First-principles data

According to DFT (r2SCAN), monoclinic BiTeO4 (C2, no. 5) (at 600 K) has an ω at 50% κph accumulation of 48 cm^-1 and an ω at 90% κph accumulation of 522 cm^-1.